First-principles data

With harmonic transition-state theory on RPBE//rev-vdW-DF2, we obtain for the step in which adsorbed MoO₂(CH₃)F and adsorbed H react to give adsorbed MoO₂F and adsorbed CH₄ on Mo(110) (remark: the saddle is only one stage's, and another may be higher; DFT didn't follow the whole path) a log10 of the forward rate constant in s⁻¹ (200 °C, per site at unit coverages) of 7.7, a log10 of the forward rate constant in s⁻¹ (300 °C, per site at unit coverages) of 8.8, a log10 of the forward rate constant in s⁻¹ (400 °C, per site at unit coverages) of 9.6 and a log10 of the backward rate constant in s⁻¹ (300 °C, per site at unit coverages) of 3.0.
Calculations on the removal of one surface atom as GaCl3(g) on (0001) surface of GaN, three quarters of its topmost gallium atoms capped by OH and the remainder by H₂O, after exchanging 5.7 OH per square nanometer for chlorine (1.05 nm² cell) with RPBE//r²SCAN+rVV10 (remark: not checked against measurements; a rebuilt layer, which a real surface needn't reach; an upper bound; the polar slab has an unscreened field; the starting surface has a lower form) yield a removal energy (at the easiest site found, with any ligands taken from the surface) of 2.53 eV.
With scalar-relativistic ωB97M-V, we obtain for an isolated pair of neutral S and Ag atoms (lowest electronic state found, relative to the separate atoms) (remark: not checked against measurements) an interaction energy (1.2 Å apart) of 42.10 eV, an interaction energy (1.3 Å apart) of 26.60 eV, an interaction energy (1.4 Å apart) of 16.47 eV, an interaction energy (1.5 Å apart) of 9.734 eV, an interaction energy (1.6 Å apart) of 5.243 eV and an interaction energy (1.8 Å apart) of 0.315 eV.
With HISS, we obtain for an oxygen–vacancy defect pair (Oᵢ–V_Si) in diamond cubic Si (net spin 0 μB at charge 0 and 1 μB at charge -1) (remark: a lower electronic state was found; such values missed their lab check) a vertical emission energy if radiative (electron capture at charge 0) of 0.20 eV, a vertical photoionization energy (electron release from charge -1) of 0.56 eV, a vertical emission energy if radiative (hole capture at charge -1) of 0.87 eV and a vertical photoionization energy (hole release from charge 0) of 1.22 eV.
With DFT-r2SCAN, we obtain for wurtzite AlN co-doped with Be (8.33% of cation sites) and Ti (8.33% of cation sites) (stress-free, one quasi-random Al40Be4Ti4N48 cell) (remark: not checked against measurements) a lattice constant a of 3.111 Å and a lattice constant c of 4.937 Å.
With RPBE//r²SCAN+rVV10, we obtain for the removal of one surface atom as SO2(g) on monolayer MoS2, after replacing 5.7 S per nm² by 2 O each (1.40 nm² cell) (remark: not checked against measurements; a rebuilt layer, which a real surface needn't reach; an upper bound) a removal energy (at the easiest site found, with any ligands taken from the surface) of 0.41 eV.
Calculations on a Ga atom (bonded to 4 O; 3.93 Å from the defect) at an O vacancy (charge +2; the missing O was bonded to 2 In and 1 Ga; nearest metals In at 2.3 Å, In at 2.5 Å, Ga at 3.0 Å, In at 3.2 Å and Ga at 3.4 Å) in amorphous InGaZnO₄ (a-InGaZnO₄) with DFT-r2SCAN (remark: such values missed their lab check; a learned potential made the glass) yield a quadrupole coupling C_Q of ⁷¹Ga of 16.4 MHz and a field-gradient asymmetry η of 0.77.
Calculations on the [CH₃CH₂SH···Si(O)(OSiH₃)₃]‡ transition state on the gas-phase pathway to CH₂CH₂SH + Si(OH)(OSiH₃)₃ (doublet path; second reactant: a molecular model of a non-bridging oxygen, which is an Si-O radical; surface modeled: silica) with ωB97X-D3(BJ) yield a magnitude of the imaginary frequency of 406 cm-1, a total Hirshfeld charge on the first reactant's atoms of 0.14 e and a net spin population on the first reactant's atoms of 0.29.
With scalar-relativistic CCSD(T), we obtain for an isolated pair of neutral V and In atoms (lowest electronic state found, spin-unrestricted) (remark: unlike r2SCAN's) a net number of unpaired spins (0.45 Å apart) of 0.00, a net number of unpaired spins (1.1 Å apart) of 2, a net number of unpaired spins (1.3 Å apart) of 2 and a net number of unpaired spins (2.4 Å apart) of 4.
Calculations on the intermediate in the aqueous oxidation of the Si-Si bond of Si(SiH3)2(OH)-SiH3 (a cluster model of silicon) by HO2⁻ (6 further explicit waters, etchant at 1 mol/L, multistep oxidation; at this point: adduct) with B3LYP-D4/C-PCM yield a Si-Si distance (bond to the leaving group) of 2.351 Å.
Calculations on a coherent epitaxial Nb film on Ag(111) with r²SCAN+rVV10 (remark: this method missed its lab check on wetting) yield an energy per atom to add monolayer 1 from the unstrained bulk metal (negative if it wets) of 1.17 eV, an energy per atom to add monolayer 2 from the unstrained bulk metal of -0.07 eV, an energy per atom to add monolayer 3 from the unstrained bulk metal of 0.13 eV, a change in surface energy from the first monolayer, against the bulk metal of 2.61 J/m², a binding energy per atom of the first monolayer against free atoms (positive if bound) of 5.59 eV and an energy per atom to bury the first monolayer under the substrate's top layer of -0.49 eV.
Calculations on the etch step (*O)3SnF + HF(g) → (*O)2SnF2···*OH (HF adding across the Sn-O back bond; Sn in place of the reacting Si atom) on (101)-oriented α-cristobalite SiO₂ with 4.9 single surface silanol groups per square nanometer (1.63 nm² cell) with HSE06-D3(BJ)//r²SCAN+rVV10 (remark: r2SCAN+rVV10 missed its lab check on barriers) yield a transition-state energy (relative to the separated reactants) of -0.21 eV and a reverse barrier of 0.51 eV.
Calculations on hydrogen in an interstitial position (Hᵢ) in 3C-SiC (F-43m) (3C polytype, charge +1, Cs symmetry) with RPBE at r²SCAN's lattice yield a bond length H-C (at the defect) of 1.124 Å.
Calculations on Cl_Sc at the Σ5 (310)[001] STGB in L1₂ Al₃Sc (one solute atom per 1.06 nm²) with DFT-PBEsol (remark: not checked against measurements) yield a Rice-Wang change in the work of separation per solute atom (negative if embrittling) (solute at its most stable site on either fracture surface) of -2.77 eV.
With r²SCAN + Boltzmann transport with a constant mean free path, we obtain for mitrofanovite Pt₃Te₄ (r2SCAN structure) (remark: not checked against measurements; without dispersion, so weakly bound layers or chains may lie too far apart) a transverse orbital magnetoresistance Δρ/ρ (averaged over three axes, with field times mean free path at 100 T nm) of 1.4 %, a transverse orbital magnetoresistance Δρ/ρ (averaged over three axes, with field times mean free path at 1000 T nm) of 45 %, a longitudinal orbital magnetoresistance Δρ/ρ (averaged over three axes, with field times mean free path at 100 T nm) of 1.4 % and a longitudinal orbital magnetoresistance Δρ/ρ (averaged over three axes, with field times mean free path at 1000 T nm) of 48 %.
With r²SCAN+rVV10//rev-vdW-DF2, we obtain for the formation of Al(N(CH₃)₂)* and acac* from Al(N(CH₃)₂)(acac)* on the Al/Rh-terminated (110) facet of RhAl (acac: acetylacetonate) (remark: the same calculation in rev-vdW-DF2 missed its lab check; DFT didn't follow the whole path) an activation barrier from the adsorbed reactant of 1.59 eV.
Calculations on ruthenium in an interstitial position (Ruᵢ) in rutile TiO₂ (P4₂/mnm) with r²SCAN with HSE06 band edges (remark: a lower state may be missing; a charge may not be stable) yield a zero phonon line (electron capture at charge +4) of 1.73 eV, a relaxation energy (electron capture at charge +4) of 0.62 eV, a mean phonon energy (electron capture at charge +4) of 70 meV, a lower bound on the Huang Rhys factor (electron capture at charge +4) of 8.9, a classical barrier to nonradiative capture (electron capture at charge +4) of 0.50 eV and an emission width at 300 K (electron capture at charge +4) of 0.52 eV.
With RPBE//rev-vdW-DF2, we obtain for the reaction Rh(C2H4)2(Cp)* → Rh(cyclo[CCHCHCHCH])(C2H4)2* + H* on Rh(211) precovered with 15.7 H per nm² (1.78 nm² cell) (remark: the clean surface was searched harder than the layer; it binds differently on the clean surface; the clean surface's value is doubtful) an energy of the transition state less that on the clean surface, both relative to the gas of 0.88 eV.
With PBEsol ΔSCF on r²SCAN+rVV10 geometries, we obtain for a surface O atom (bonded to 2 Hf, and to Hf of the adsorbate; 0.7 Å below the adsorbate-free surface's top heavy atom) beside the adsorbed product of the step O-H* + O-Hf(OMe)3* → (O)2Hf(OMe)2* + MeOH (earlier: Hf(OMe)4 monomer binds at O-H and loses OMe as MeOH) on hydroxylated monoclinic HfO₂ (-111) facet with 2.3 terminal OH and 2.3 μ-OH groups per nm² (coverage 0.76 per nm²) (remark: its lab check passed, but had no case like this; the product may have lower forms) a core-level O 1s binding energy (from the vacuum level of the adsorbate-free surface, calibrated to one measured line) of 535.36 eV and a core-level O 1s binding-energy shift (relative to the substrate's own line) of 0.01 eV.
Calculations on the gas-phase dissociative electron attachment e⁻ + PCl3 → PCl2 + Cl⁻ with r²SCAN-D4//ωB97X-D3(BJ) (remark: not checked against measurements) yield a thermochemical threshold energy at 0 K of -0.34 eV.
With r²SCAN+rVV10//rev-vdW-DF2, we obtain for RuO(OH)* → RuO* + OH* on Ru(0001) (remark: this method puts whole depositions too far uphill) a reaction energy (each species adsorbed separately) of 0.33 eV.
Calculations on an oxygen divacancy (V_O–V_O) in sapphire (Al₂O₃) (charge -1, spin 1/2, about Ci symmetry, nucleus: Al with 5 O at 1.88 to 1.98 Å, 2.86 Å from the atom with the most spin, mean of 2 alike) with DFT-HSE06 (remark: the sign means little, as η is near 1) yield a quadrupole coupling eQVzz/h of ²⁷Al of -4.03 MHz and a field-gradient asymmetry η of 0.96.
Calculations on a Ga atom (bonded to 4 O; 2.44 Å from the defect) at an O vacancy holding one H (charge -1; as H on metal; the missing O was bonded to 3 In and 1 Ga; nearest metals Ga at 1.6 Å, In at 1.7 Å, In at 2.3 Å, In at 2.5 Å and Ga at 3.7 Å) in amorphous In-Ga-Zn-O (In:Ga:Zn = 3:2:1) with DFT-r2SCAN (remark: not checked against measurements; a learned potential made the glass; it may ionize in a larger cell; metals trap two of the electrons, and in HSE06 such forms are almost never as stable as charge +1; without the cell's charged background, about 0.2 eV higher per unit of positive charge; with the core hole its sign may differ) yield an initial-state Ga 1s binding-energy shift (relative to its element's mean in the defect-free film) of -0.04 eV and an initial-state Ga 1s binding-energy shift (relative to the same atom without the defect) of -0.17 eV.
Calculations on gaseous Ga(C5Me5)Me⁺ (singlet, cation of: methyl(pentamethylcyclopentadienyl)gallium) with ωB97X-D3(BJ) yield a Hirshfeld charge on the Ga atom of 0.56 e, a Hirshfeld charge on the pentamethylcyclopentadienyl ligand of 0.42 e and a Hirshfeld charge on the methyl ligand of 0.02 e.
With r²SCAN-D4//ωB97X-D3(BJ), we obtain for the exit-channel complex of the gas-phase TaBr₅ + Al(C₂H₅)₃ → Ta(C₂H₅)Br₄ + Al(C₂H₅)₂Br ligand exchange (singlet) (remark: not checked against measurements) an enthalpy at 298 K relative to the separated reactants of -110.7 kJ/mol.
With rev-vdW-DF2, we obtain for SiHOH adsorbed on Si-terminated Mo3Si(110) (remark: some starts fell apart, so it may be short-lived) a shortest bond from adsorbate Si to surface Mo of 2.43 Å, a shortest bond from adsorbate Si to surface Si of 2.48 Å, a shortest bond from adsorbate H to surface Mo of 1.82 Å, a O-H bond length within the adsorbate of 0.97 Å, a O-Si bond length within the adsorbate of 1.65 Å and a Si-H bond length within the adsorbate of 1.71 Å.
With DD-PBE0 on HSE06 geometries, we obtain for a vacancy–boron defect pair (V_Si–B_Si) in zinc blende SiGe (an ordered alloy, charge 0, spin 1/2, about Cs symmetry, nucleus: Si with 4 Ge at 2.39 to 2.44 Å, 5.91 Å from the atom with the most spin, mean of 2 alike) (remark: the isotropic part lacks core polarization) an isotropic ²⁹Si hyperfine coupling a of -14.1 MHz and an axial ²⁹Si hyperfine coupling b (A∥ = a + 2b) of -4.35 MHz.
Calculations on aqueous complex formation ([Mg(H₂O)₆]^2+ + C₂H₆O₇P₂^2- = [Mg(C₂H₆O₇P₂)(H₂O)₄] + 2 H₂O) (ligand, in any protonation state: 1-hydroxyethane-1,1-diphosphonate) with ωB97M-V/SMD//B3LYP-D4 with no outer waters (remark: this method missed its lab check; the method's mean absolute error on like measurements is 8.1 log units) yield a log10 of the binding constant at 25 °C of 12.3 and a standard Gibbs energy of reaction at 25 °C of -70.4 kJ/mol.
Calculations on an oxygen–hydrogen defect pair (Oᵢ–Hᵢ) in monoclinic ZrO₂ (charge 0, spin 1/2, about C1 symmetry) with PBEsol on HSE06 geometries (remark: this charge is never the stable one) yield a net spin on all the H atoms of 0.01 electrons, a net spin on all the O atoms of 1.00 electrons and a net spin on all the Zr atoms of -0.01 electrons.
Calculations on an unsaturated bond on a Ga atom bonded to three N atoms, close to the interface of Si₃N₄ on the polar faces of GaN (0.6 Å into the GaN from interface 1, the Ga face, (0001), of GaN against Si3N4) with HISS (remark: one site in one model; a metastable level in HSE06; the defect moves or rebonds away from this site; the same calculation in HSE06 failed its lab check on Si and SiC) yield a transition level above valence band of GaN (0/-1) of 2.69 eV.
Calculations on one Sn atom on suspended single-layer h-BN with a double vacancy (where it lands, in a periodic sheet of 70 atoms) with r²SCAN+rVV10 yield a highest filled level relative to the vacuum (on the atom's side) of -5.56 eV and a lowest empty level relative to the vacuum (on the atom's side) of -2.52 eV.
Calculations on the gas-phase dissociative ionization e⁻ + Ir(CO)2 → Ir(CO) + CO⁺ + 2 e⁻ with B2GP-PLYP-D3(BJ)//ωB97X-D3(BJ) (remark: not checked against measurements) yield a thermochemical threshold energy at 0 K of 16.12 eV.